First-principles data

bare Ru(0001) vs. a-Ta₂O₅ (4.7 OH/nm²), initial uptake of bis(acetylacetonato)dicarbonylruthenium with no inhibitor, precursor at 10 Pa by transition-state theory on rev-vdW-DF2//r²SCAN+rVV10 (no better than guessing on published processes) (remark: this method missed its lab check on sticking probabilities; first steps on ideal surfaces, not a film's selectivity; one patch of a glass that a learned potential made; the slab has a lower form; this approach missed its lab check on selectivity; uptake on Ru(0001) may be too high; uptake on Ta2O5 may be too low) → log10 of the uptake rate ratio of Ru(0001) to Ta₂O₅ at 150 °C 7.7, log10 of the uptake rate ratio of Ru(0001) to Ta₂O₅ at 250 °C 7.8, log10 of the uptake rate ratio of Ru(0001) to Ta₂O₅ at 350 °C 7.8
gas-phase reaction CH3CH2SH + SiCl(OSiH3)3 → HCl + Si(OSiH3)3(SCH2CH3), second reactant: a molecular model of a chloride; surface modeled: silica by ωB97X-D3(BJ) → entropy change of the reaction at 298 K and 1 bar -55.0 J/(mol K), zero-point energy correction to the reaction enthalpy -2.8 kJ/mol
reaction Pt(CH3)3Cp(g) + SiH3N(CH3)2(g) → PtSi(s) + CpH(g) + CH3NCH2(g) + 3/2 C2H4(g) + 3 H2(g) by CCSD(T) with measured sublimation enthalpies and rev-vdW-DF2's formation energy of the solid → ΔH(298 K) of reaction -0.40 eV
trimethylsilylated α-cristobalite SiO₂(101) (2.4 OSiMe3/nm², 2.4 OH/nm²), surface Si atom (bonded to O and 2 C, and to O of the adsorbate; 1.3 Å below the adsorbate-free surface's top heavy atom) beside reacted CO2 (turned into C2H3O2 (with CH3 from the slab, on Si)), coverage 0.61 per nm² by PBEsol ΔSCF on r²SCAN+rVV10 geometries (remark: its lab check passed, but had no case like this; one of several forms of this termination; other products may be lower) → EB(Si 2p3/2) (adsorbate-free surface E_vac = 0, calibrated to one experimental line) 106.97 eV, binding energy offset of the silicon 2p3/2 photoemission peak from the substrate's own peak -0.61 eV
CHCHC* dissociation into CHC* and CH* on the N/Ti-terminated TiN(100) surface by optB88-vdW//rev-vdW-DF2 (remark: the same calculation in rev-vdW-DF2 missed its lab check) → activation energy (Ea) relative to the adsorbed reactant state 1.79 eV
polar orthorhombic (Pca21) ZrO2 with Y on 3.12% of the cation sites and V on 3.12% of the cation sites, stress-free, one quasi-random Zr30YVO64 cell, single domain, axis 1 the long one and 3 along the polarization as counted from fluorite by r2SCAN (remark: not checked against measurements) → piezoelectric stress constant e33 -1.62 C m⁻², piezoelectric stress constant e31 -2.36 C m⁻², piezoelectric stress constant e32 -2.01 C m⁻², piezoelectric stress constant e15 -0.45 C m⁻², piezoelectric stress constant e24 0.74 C m⁻²
amorphous Ga-Zn mixed oxide with a molar Ga-to-Zn ratio of 1:5, Zn atom (bonded to 3 O; to 4 O without the defect; 3.90 Å from the defect) at an O vacancy holding two H (charge 0; as two H on metals; the missing O was bonded to 2 Ga and 1 Zn; nearest metals Ga at 1.7 Å, Zn at 1.9 Å, Ga at 2.9 Å, Zn at 3.4 Å and Zn at 3.6 Å) by r2SCAN (remark: not checked against measurements; a learned potential made the glass; includes a lasting rearrangement of the glass; with the core hole its sign may differ) → initial-state Zn 1s core-level binding energy shift relative to the Zn average in the defect-free film 1.18 eV, defect-induced initial-state shift in the Zn 1s binding energy of the same atom 0.38 eV
elementary step HCOOH* → HCO* + OH* over Ru(0001) in the presence of 9.8 preadsorbed CO species per nm², 1.02 nm² cell by RPBE//rev-vdW-DF2 (remark: the barrier may be too high, as the path starts above the reactants' lowest state; any barrier to entering the layer is left out) → TS energy vs. gas-phase reactant 1.50 eV
Si vacancy with added H near the interface of SiO2 on the polar faces of 4H-SiC, 3.2 Å into the 4H-SiC from interface 1, the Si face, (0001), of 4H-SiC against SiO2 by HISS (remark: one site in one model; the same calculation in HSE06 missed its lab check) → (-1/-2) charge transition level above the VBM of 4H-SiC 2.51 eV, (-2/-3) charge transition level above the VBM of 4H-SiC 3.08 eV
OH-terminated amorphous Ta₂O₅ (4.7 OH nm⁻²), reaction O-H* + Ru(tmm)(CO)3 → O-Ru(CO)3(tmm·H)* (Ru(tmm)(CO)3 = tricarbonyl(trimethylenemethane)ruthenium) at a full inhibitor layer of ethanol (bound by EtOH + OH* → C2H5O* + H2O; 4.7 per nm²), less one molecule per cell,, 1.27 nm² cell by optB88-vdW//r²SCAN+rVV10 (remark: not checked against measurements; one patch of a glass that a learned potential made; the slab has a lower form) → apparent activation energy relative to the separated reactants 0.48 eV, ETS − EIS, with the adsorbed state as initial state (IS) 1.28 eV, change in transition-state energy on inhibition, inhibited minus uninhibited, most favourable site on each surface 0.41 eV, reaction energy from the separated reactants to the adsorbed products -0.95 eV
perovskite BaTiO3 with 7 Hf for Ti in 8 formula units, one quasi-random cell, stress-free, space group P4/m, pseudocubic axes a ≤ b ≤ c, single domain at 0 K and fixed strain by LDA (remark: the same calculation in r2SCAN+rVV10 missed its lab check; its symmetry isn't settled) → mean static dielectric constant ε0 92.6, static dielectric constant ε0 in the a direction 91.6, εb(0) 91.6, static k value in the c direction 94.6
amorphous In-Zn mixed oxide with a molar In-to-Zn ratio of 5:1, O atom (neighbours Zn at 2.03 Å (which has 4 O), In at 2.15 Å (5 O), In at 2.28 Å (5 O), In at 2.32 Å (5 O); 2.6 Å from the defect) at an O vacancy (charge +2; the missing O was bonded to 4 In and 1 Zn; nearest metals Zn at 2.2 Å, In at 2.5 Å, In at 2.6 Å, In at 2.7 Å and In at 2.8 Å) by r²SCAN ΔSCF (remark: not checked against measurements; a learned potential made the glass; without the cell's charged background, about 0.2 eV higher per unit of positive charge) → ΔEB(O 1s) with respect to the pristine-film O average 0.35 eV
gas-phase dissociation SnMe(OH)⁻ → SnMe⁻ + OH by ωB97M-V//ωB97X-D3(BJ) (remark: not checked against measurements) → ΔE of dissociation at 0 K 3.68 eV
gas-phase dissociative electron attachment e⁻ + SiCl(OEt) → Si(OEt) + Cl⁻ by PBE0-D3(BJ)//ωB97X-D3(BJ) (remark: not checked against measurements) → thermodynamic energy threshold E_thr at 0 K 1.08 eV
A-lanthanum oxide, substitutional Al impurity at the La site paired with an O interstitial, in its lowest form at each charge by r2SCAN (remark: not checked against measurements) → trace of the relaxation volume tensor for q = +1, EF at the VBM 0.9 Å3, V_rel (q = +1, EF = CBM) 1.2 Å3
cubic boron nitride, C in an interstitial position, in the lowest form on its migration path by PBEsol (remark: a rival form or path lies close; not checked against measurements) → lowest eigenvalue of the elastic dipole tensor in charge state 0 (positive for lattice expansion) 10.8 eV, median of the three elastic dipole tensor eigenvalues for the defect with charge 0 (positive when the crystal tends to expand) 28.2 eV, maximum eigenvalue of the elastic dipole tensor Pij for q = 0 (positive = expansive) 42.6 eV